Crystal  Space group  Method  Atomic volume [A^3/atom]
tetragonal Cd1 P1 Pd5  P4/mmm  r2SCAN  15.5